First-principles data

| formula | symmetry | case | functional | remark | result | measured |
|---|---|---|---|---|---|---|
| Al3BN4 | Cm | - | r2SCAN with the gap of HSE06, with independent particles | - | film's extinction coefficient k at 365 nm 0.00; film's refractive index n at 365 nm 2.15 | - |
| CaSO3 | R-3 | - | r²SCAN | - | volume 15.1 Å³/atom | - |
| Sc4TaRu5 | P4/mmm | - | Ziman's formula (on r2SCAN's electron-phonon coupling, with PBEsol's spin-orbit correction) | - | rise of the phonon-limited resistivity with temperature at 300 K in r2SCAN, with any correction for spin-orbit coupling 0.370 % per K | - |
| Ir2SnSb | Pmc21 | - | r2SCAN+rVV10 | - | density 13.82 g/cm³; energy above competing phases 17 meV/atom; cohesive energy 5.64 eV/atom; states at Fermi level 0.21 per eV per atom | - |
| Zr3Ga5(001) slab | Cmcm | - | r²SCAN | - | surface energy 1.71 J/m2 | - |
| Ce2Co2Ge2C | C2/m | - | r²SCAN | - | volume 17.3 Å³/atom | - |
| La5AlTe4(110) slab | I4/m | - | r²SCAN | - | surface energy 0.60 J/m2 | - |
| Na3Mg2SbS6(111) slab | C2/m | - | r²SCAN | - | surface energy 0.55 J/m2 | - |
| CaIn2 | P63/mmc | - | r²SCAN | - | phonon-limited resistivity at 300 K along the best direction 25.05 μΩ cm | - |
| NiFe2O4 | P4122 | temperature: 300 | HSE06 | without scattering by spins | lattice thermal conductivity in its best direction at 300 K by the Boltzmann equation in HSE06 26.28 W/(m K); mean lattice thermal conductivity with one isotope of each element at 300 K by the Boltzmann equation in HSE06 25.31 W/(m K); lattice thermal conductivity along a at 300 K by the Boltzmann equation in HSE06 24.53 W/(m K); lattice thermal conductivity along b at 300 K by the Boltzmann equation in HSE06 24.53 W/(m K); lattice thermal conductivity along c at 300 K by the Boltzmann equation in HSE06 26.28 W/(m K) | NiFe2O4 (inverse spinel, Fd-3m): thermal conductivity = 3.8 W/(m K) (298 K, approximate value) |
| Th3AsN3 | R-3 | - | r²SCAN | - | volume 21.8 Å³/atom | - |
| Fe5Pd | P4/mmm | - | r²SCAN | - | volume 12.5 Å³/atom | - |